Compound & System & Theory & Remark & Result \\
\hline
amorphous In-Ga-Zn-O (In:Ga:Zn = 3:2:1) & In atom (bonded to 6 O at 2.12 to 2.40 Å), defect-free, quenched sample 3 & LAK on r2SCAN geometries & such values missed their lab check, which had only other elements; a learned potential made the glass & quadrupole coupling C_Q of ¹¹⁵In 158 MHz \\
amorphous indium-gallium oxide (2:1 In:Ga) & In atom (with a share of the trapped electrons; neighbours O at 2.14, 2.24 and 2.30 Å; H at 2.10 Å; nearest metal Ga at 2.62 Å; 1.52 Å from the defect) at an O vacancy holding one H (charge -1; as H on metal; the missing O was bonded to 1 In and 2 Ga; nearest metals In at 1.5 Å, Ga at 2.1 Å, Ga at 2.1 Å, In at 3.2 Å and Ga at 3.4 Å) & LAK on r2SCAN geometries & such values missed their lab check, which had only other elements; a learned potential made the glass; the structure isn't a minimum in HSE06; it may ionize in a larger cell; metals trap two of the electrons, and in HSE06 such forms are almost never as stable as charge +1 & quadrupole coupling C_Q of ¹¹⁵In -353 MHz; field-gradient asymmetry η 0.37 \\
low-density a-InGaZnO$_4$ model with ρ = 4.75 g·cm⁻³ & In atom (bonded to 5 O; 2.63 Å from the defect) at an O vacancy (charge +2; the missing O was bonded to 1 In, 1 Ga and 2 Zn; nearest metals Zn at 1.9 Å, Ga at 2.2 Å, In at 2.6 Å, Zn at 2.7 Å and Zn at 3.0 Å) & HSE06 on r2SCAN geometries & such values missed their lab check, which had only other elements; a learned potential made the glass; includes a lasting rearrangement of the glass & quadrupole coupling C_Q of ¹¹⁵In 252 MHz \\
amorphous In-Ga-Zn oxide (In:Ga:Zn = 1:1:2) & In atom (bonded to 5 O; 3.02 Å from the defect) at interstitial H (charge +1; as a hydroxyl; nearest metals Zn at 2.4 Å, In at 2.6 Å, In at 2.7 Å, Zn at 2.9 Å and Zn at 3.0 Å) & r2SCAN & such values missed their lab check, which had only other elements; a learned potential made the glass & quadrupole coupling C_Q of ¹¹⁵In 216 MHz; field-gradient asymmetry η 0.09 \\
amorphous indium-zinc oxide (5:1 In:Zn) & In atom (with a share of the trapped electrons; neighbours O at 2.11, 2.14, 2.19 and 2.27 Å; nearest metal In at 2.87 Å; 4.05 Å from the defect) at interstitial H (charge -1; as a hydroxyl; nearest metals Zn at 2.5 Å, Zn at 2.6 Å, In at 2.7 Å, In at 2.7 Å and In at 2.8 Å) & LAK on r2SCAN geometries & such values missed their lab check, which had only other elements; a learned potential made the glass; it may ionize in a larger cell; metals trap two of the electrons, and in HSE06 such forms are almost never as stable as charge +1 & quadrupole coupling C_Q of ¹¹⁵In 203 MHz; field-gradient asymmetry η 0.44 \\
amorphous-phase In$_2$O$_3$ & In atom (with a share of the trapped electrons; neighbours O at 2.06, 2.13, 2.19 and 2.29 Å; nearest metal In at 2.93 Å; 2.93 Å from the defect) at interstitial H (charge -1; as a hydroxyl; nearest metals In at 2.4 Å, In at 2.6 Å, In at 2.6 Å, In at 2.9 Å and In at 2.9 Å) & LAK on r2SCAN geometries & such values missed their lab check, which had only other elements; a learned potential made the glass; it may ionize in a larger cell; metals trap two of the electrons, and in HSE06 such forms are almost never as stable as charge +1; includes a lasting rearrangement of the glass & quadrupole coupling C_Q of ¹¹⁵In 362 MHz; field-gradient asymmetry η 0.60 \\
amorphous In-Ga-Zn oxide (In:Ga:Zn = 2:1:1) & In atom (bonded to 5 O; 3.53 Å from the defect) at an O vacancy (charge +2; the missing O was bonded to 3 In and 1 Zn; nearest metals In at 2.2 Å, In at 2.4 Å, In at 2.4 Å, Zn at 2.9 Å and Ga at 3.5 Å) & r2SCAN & such values missed their lab check, which had only other elements; a learned potential made the glass; includes a lasting rearrangement of the glass & quadrupole coupling C_Q of ¹¹⁵In 163 MHz; field-gradient asymmetry η 0.29 \\
amorphous In-Ga-Zn-O (In:Ga:Zn = 3:1:2) & In atom (bonded to 6 O; 3.75 Å from the defect) at interstitial H (charge -1; as H on metal; nearest metals Zn at 1.7 Å, In at 1.9 Å, In at 2.2 Å, In at 2.8 Å and In at 3.2 Å) & HSE06 on r2SCAN geometries & such values missed their lab check, which had only other elements; a learned potential made the glass; usually not the lowest form at this charge & quadrupole coupling C_Q of ¹¹⁵In -215 MHz \\
amorphous In-Zn oxide (In:Zn = 2:1) & In atom (bonded to 6 O; 3.80 Å from the defect) at an O vacancy holding two H (charge +2; as one H on metal and a hydroxyl; the missing O was bonded to 4 In; nearest metals In at 1.9 Å, In at 2.0 Å, In at 2.4 Å, In at 2.6 Å and In at 3.3 Å) & LAK on r2SCAN geometries & such values missed their lab check, which had only other elements; a learned potential made the glass; includes a lasting rearrangement of the glass; the sign means little, as η is near 1 & quadrupole coupling C_Q of ¹¹⁵In 194 MHz \\
amorphous In-Ga-Zn-O (In:Ga:Zn = 10:1:1) & In atom (bonded to 6 O; 3.70 Å from the defect) at interstitial H (charge -1; as a hydroxyl; nearest metals Zn at 2.5 Å, In at 2.6 Å, In at 2.8 Å, In at 2.9 Å and In at 3.3 Å) & r2SCAN & such values missed their lab check, which had only other elements; a learned potential made the glass; it may ionize in a larger cell; metals trap two of the electrons, and in HSE06 such forms are almost never as stable as charge +1 & quadrupole coupling C_Q of ¹¹⁵In -140 MHz; field-gradient asymmetry η 0.23 \\
amorphous In-Ga-Zn-O (In:Ga:Zn = 4:1:1) & In atom (bonded to 5 O; 3.44 Å from the defect) at an O vacancy with one H 3.5 Å away (charge -1; as H on metal; the missing O was bonded to 2 In and 1 Ga; the metals nearest to the vacant site are In at 1.7 Å, In at 1.8 Å, In at 2.1 Å, In at 3.0 Å and In at 3.6 Å) & HSE06 on r2SCAN geometries & such values missed their lab check, which had only other elements; a learned potential made the glass; it may ionize in a larger cell; metals trap two of the electrons, and in HSE06 such forms are almost never as stable as charge +1 & quadrupole coupling C_Q of ¹¹⁵In 282 MHz \\
amorphous In-Ga-Zn oxide (In:Ga:Zn = 3:1:1) & In atom (bonded to 5 O; 4.00 Å from the defect) at interstitial H (charge +1; as a hydroxyl; nearest metals In at 2.4 Å, Zn at 2.6 Å, In at 2.6 Å, In at 2.9 Å and Ga at 3.0 Å) & HSE06 on r2SCAN geometries & such values missed their lab check, which had only other elements; a learned potential made the glass & quadrupole coupling C_Q of ¹¹⁵In 122 MHz \\
amorphous In-Ga-Zn-O (In:Ga:Zn = 5:1:6) & In atom (bonded to 5 O; 3.48 Å from the defect) at interstitial H (charge -1; as H on metal; nearest metals Zn at 1.7 Å, In at 1.9 Å, Zn at 2.2 Å, Zn at 3.3 Å and In at 3.5 Å) & r2SCAN & such values missed their lab check, which had only other elements; a learned potential made the glass; usually not the lowest form at this charge & quadrupole coupling C_Q of ¹¹⁵In 214 MHz; field-gradient asymmetry η 0.72 \\
amorphous In-Zn oxide (In:Zn = 1:2) & In atom (with a share of the trapped electrons; neighbours O at 2.17, 2.20, 2.26 and 2.29 Å; nearest metal Zn at 2.76 Å; 2.33 Å from the defect) at an O vacancy holding one H (charge -1; as H on metal; the missing O was bonded to 2 In and 2 Zn; nearest metals Zn at 1.9 Å, In at 2.1 Å, In at 2.3 Å, Zn at 2.7 Å and Zn at 3.2 Å) & LAK on r2SCAN geometries & such values missed their lab check, which had only other elements; a learned potential made the glass; it may ionize in a larger cell; metals trap two of the electrons, and in HSE06 such forms are almost never as stable as charge +1 & quadrupole coupling C_Q of ¹¹⁵In 294 MHz; field-gradient asymmetry η 0.78 \\
amorphous indium-zinc oxide (1:5 In:Zn) & In atom (bonded to 4 O; to 5 O without the defect; 2.40 Å from the defect) at an O vacancy holding one H (charge +1; as H on metal; the missing O was bonded to 2 In and 2 Zn; nearest metals Zn at 1.9 Å, In at 2.2 Å, In at 2.4 Å, Zn at 2.7 Å and Zn at 3.6 Å) & LAK on r2SCAN geometries & such values missed their lab check, which had only other elements; a learned potential made the glass & quadrupole coupling C_Q of ¹¹⁵In -249 MHz \\
amorphous In-Ga oxide (In:Ga = 1:1) & In atom (bonded to 5 O at 2.09 to 2.18 Å), defect-free, quenched sample 6 & LAK on r2SCAN geometries & such values missed their lab check, which had only other elements; a learned potential made the glass & quadrupole coupling C_Q of ¹¹⁵In -118 MHz \\
amorphous indium-zinc oxide (1:1 In:Zn) & In atom (bonded to 6 O at 2.10 to 2.35 Å), defect-free, quenched sample 5 & r2SCAN with semicore states & such values missed their lab check, which had only other elements; a learned potential made the glass & quadrupole coupling C_Q of ¹¹⁵In 169 MHz \\
amorphous In-Zn oxide (In:Zn = 1:3) & In atom (bonded to 6 O; 3.07 Å from the defect) at interstitial H (charge +1; as a hydroxyl; nearest metals Zn at 2.4 Å, Zn at 2.4 Å, Zn at 2.6 Å, Zn at 2.6 Å and In at 2.6 Å) & r2SCAN & such values missed their lab check, which had only other elements; a learned potential made the glass & quadrupole coupling C_Q of ¹¹⁵In 240 MHz; field-gradient asymmetry η 0.87 \\
amorphous In-Ga oxide (In:Ga = 3:1) & In atom (bonded to 6 O at 2.08 to 2.44 Å), defect-free, quenched sample 8 & LAK on r2SCAN geometries & such values missed their lab check, which had only other elements; a learned potential made the glass & quadrupole coupling C_Q of ¹¹⁵In 173 MHz \\
amorphous In-Ga-Zn-O (In:Ga:Zn = 2:3:1) & In atom (bonded to 5 O; to 6 O without the defect; 2.45 Å from the defect) at an O vacancy holding one H (charge -1; as H on metal; the missing O was bonded to 1 In, 1 Ga and 2 Zn; nearest metals Zn at 1.8 Å, Zn at 1.9 Å, Ga at 2.1 Å, In at 2.4 Å and In at 3.4 Å) & HSE06 on r2SCAN geometries & such values missed their lab check, which had only other elements; a learned potential made the glass; metals trap two of the electrons, and in HSE06 such forms are almost never as stable as charge +1 & quadrupole coupling C_Q of ¹¹⁵In -363 MHz \\
amorphous In-Ga-Zn-O (In:Ga:Zn = 1:1:4) & In atom (bonded to 5 O; 3.97 Å from the defect) at an O vacancy with one H 3.0 Å away (charge -1; as H on metal; the missing O was bonded to 1 In and 2 Zn; the metals nearest to the vacant site are In at 1.5 Å, Zn at 1.7 Å, Zn at 2.6 Å, Ga at 3.1 Å and Zn at 3.1 Å) & HSE06 on r2SCAN geometries & such values missed their lab check, which had only other elements; a learned potential made the glass; metals trap two of the electrons, and in HSE06 such forms are almost never as stable as charge +1 & quadrupole coupling C_Q of ¹¹⁵In -260 MHz \\
amorphous indium-gallium oxide (1:2 In:Ga) & In atom (bonded to 6 O; 2.46 Å from the defect) at an O vacancy holding two H (charge +2; as one H on metal and a hydroxyl; the missing O was bonded to 2 Ga; nearest metals Ga at 1.8 Å, Ga at 2.0 Å, Ga at 2.7 Å, In at 3.3 Å and In at 3.5 Å) & LAK on r2SCAN geometries & such values missed their lab check, which had only other elements; a learned potential made the glass & quadrupole coupling C_Q of ¹¹⁵In 183 MHz \\
amorphous In-Ga-Zn-O (In:Ga:Zn = 1:4:1) & In atom (bonded to 6 O; 3.97 Å from the defect) at an O vacancy (charge 0; the missing O was bonded to 3 Ga; nearest metals Ga at 1.2 Å, Ga at 1.7 Å, Ga at 3.0 Å, Zn at 3.1 Å and Ga at 3.5 Å) & r2SCAN & such values missed their lab check, which had only other elements; a learned potential made the glass & quadrupole coupling C_Q of ¹¹⁵In -163 MHz; field-gradient asymmetry η 0.40 \\
amorphous In-Ga-Zn-O (In:Ga:Zn = 2:1:2) & In atom (bonded to 5 O; to 6 O without the defect; 2.17 Å from the defect) at an O vacancy (charge +2; the missing O was bonded to 2 In and 1 Zn; nearest metals In at 2.2 Å, In at 2.3 Å, Zn at 2.5 Å, Zn at 2.9 Å and Ga at 3.5 Å) & HSE06 on r2SCAN geometries & such values missed their lab check, which had only other elements; a learned potential made the glass & quadrupole coupling C_Q of ¹¹⁵In 243 MHz \\